First-principles data

Crystal, System, Functional, Remark, Stable charge with the Fermi level at the VBM of GaN [e], Stable charge with the Fermi level at the CBM of GaN [e]
V_N near the interface of coherently strained Al₀.₅Ga₀.₅N on GaN(0001), "0.9 Å inside GaN from its N-polar (0001̄) interface with Al₀.₅Ga₀.₅N (interface 2), bonded to 1 Al and 3 Ga", HISS, one site in one model; shallow levels aren't counted, 3, -1
"S substituted for the threefold-coordinated N of a dangling bond backed by three Ga, near the interface of Si₃N₄ with the polar faces of GaN", "at a depth of 1.0 Å in GaN, measured from interface 2 between its N face (0001̄) and Si₃N₄", HSE06 hybrid DFT, one site in one model; shallow levels aren't counted; the carrier is trapped on other atoms nearby, 1, 0.00